Calculated properties

hydroxylated monoclinic HfO2(-111) slab carrying 2.3 terminal OH groups, 2.3 bridging OH groups and 2.3 H2O molecules per square nanometer of surface, C atom (in CHO2; bonded to H and 2 O) of reacted HCOOH (split into CHO2 (on Hf) and H (on O)), θ = 0.76 nm⁻²
functional: r2SCAN ΔSCF on r2SCAN+rVV10 geometries
remark: not checked against measurements; other products may be lower
initial-state part of the C 1s shift (relative to C bonded to H and 2 O in gaseous HCOOH): -0.20 eV

chlorine-passivated Si(100)-2×1 surface with a single Cl on every dimer atom, C atom (bonded to H, C and N; one of 2 alike) of intact adsorbed 1,3-dimethylimidazol-2-ylidene, θ = 0.85 nm⁻²
functional: r2SCAN ΔSCF on r2SCAN+rVV10 geometries
remark: not checked against measurements; a bond of the surface opens
initial-state part of the C 1s shift (relative to C bonded to H, C and N in gaseous IMe): 2.51 eV

clean (0001) surface of ruthenium, C atom (bonded to 3 H and C; one of 3 alike) of intact adsorbed NEt3, θ = 0.99 nm⁻²
functional: r2SCAN ΔSCF on r2SCAN+rVV10 geometries
remark: not checked against measurements
initial-state part of the C 1s shift (relative to C bonded to 3 H and C in gaseous NEt3, after adding the adsorbate-free surface's work function): 1.97 eV

bare TiN(100), C atom (bonded to 3 H and C) of intact adsorbed EtCOOH, coverage 0.86 per nm²
functional: r2SCAN ΔSCF on r2SCAN+rVV10 geometries
remark: not checked against measurements; at best metastable, as a reacted form is lower
initial-state part of the C 1s shift (relative to C bonded to 3 H and C in gaseous EtCOOH, after adding the adsorbate-free surface's work function): 0.27 eV

α-cristobalite SiO2(101) with 4.9 single silanols per nm², C atom (in C8H12HfNO2; bonded to H and 2 O) of the adsorbed product of the step O-Hf(C5H5)(NMe2)2* + HCOOH → O-Hf(C5H5)(NMe2)(O2CH)* + HNMe2 (earlier: HfCp(NMe2)3 binds at O-H and loses NMe2 as HNMe2), coverage 0.61 per nm²
functional: r2SCAN ΔSCF on r2SCAN+rVV10 geometries
remark: not checked against measurements; the product may have lower forms
initial-state part of the C 1s shift (relative to C bonded to H and 2 O in gaseous HCOOH): 0.48 eV

Mo(110) surface with a 1/2 ML (2×1) oxygen overlayer in threefold sites, C atom (in C4H10AlO; bonded to 3 H and Al) of reacted AlMe2(OiPr) (split into C4H10AlO (on Mo and O) and CH3 (on Mo)), θ = 0.89 nm⁻²
functional: r2SCAN ΔSCF on r2SCAN+rVV10 geometries
remark: not checked against measurements; other products may be lower
initial-state part of the C 1s shift (relative to C bonded to 3 H and Al in gaseous AlMe2(OiPr), after adding the adsorbate-free surface's work function): 1.23 eV

bare Cu(111), C atom (bonded to 3 H and C) of intact adsorbed BuOH, coverage 1.14 per nm²
functional: r2SCAN ΔSCF on r2SCAN+rVV10 geometries
remark: not checked against measurements
initial-state part of the C 1s shift (relative to C bonded to 3 H and C in gaseous BuOH, after adding the adsorbate-free surface's work function): 0.97 eV

α-alumina, complex of carbon on the aluminum site and carbon on the aluminum site (CAl–CAl), charge -2, atom: C with 1 C at 1.31 Å and 2 O at 1.32 to 1.42 Å, part of the defect
functional: r2SCAN ΔSCF
remark: such values missed their lab check
initial-state component of the C 1s XPS chemical shift, referenced to carbon substituting for aluminum in the +1 charge state: -5.52 eV